1. BaIr2In3 [Cmcm, No. 63]: r2SCAN+rVV10 density ρ 10.36 g/cc, formation energy with respect to competing phases 9 meV atom⁻¹, E_coh 4.62 eV per atom, electronic density of states at the Fermi level N(EF) 0.46 per eV per atom
2. AlB2-type BaGa2(11-22) surface: r2SCAN+rVV10 γ_surf 0.9 J/m^2